DFT results

AM05 run on K5H4F (R-3m) finished: cell volume per atom = 22.0 Å³ per atom
r²SCAN run on Ba5SrSSe3Te2 (Cm) finished: average distance from Ba to its 6 nearest neighbors = 3.360 Å, average distance from Sr to its 6 nearest neighbors = 3.291 Å
SevenNet-0 (machine-learned potential) run on TiCu3 (Pm-3m) finished: bulk modulus K = 86 GPa
GGA-PBEsol run on Mg2ScNbO6 (C2/m) (remark: doubtful) finished: electron effective mass m* = 0.87 m₀
r2SCAN0 run on antiperovskite Ca3SnO (Pm-3m), +1.5% biaxial strain in the (110) plane finished: calculated Eg = 1.21 eV
PET-OMat-S (machine-learned potential) run on Ba2CaS3 (P-3m1) finished: κl,avg (300 K) = 2.875 W/m-K, phonon thermal conductivity κph in the plane normal to c at 300 K = 3.030 W/m-K, c-axis κ_lat at 300 K = 2.566 W/m-K, average κL at 300 K (isotopically pure) = 2.889 W/m-K
r2SCAN+D3(BJ) run on GeGaAsTe (P3m1) (remark: doubtful: the gap is so narrow that the bands may be inverted) finished: direction-averaged hole mass mh (harmonic mean) = 0.174 m₀
r2SCAN+D3(BJ)-ATM+SOC run on Cs2CaCl2I2 (I4/mmm), uniaxially strained by -1.5% along [100] finished: strain energy Es = 1.024 meV per atom, applied uniaxial stress (σ > 0 for tension) = -0.558 GPa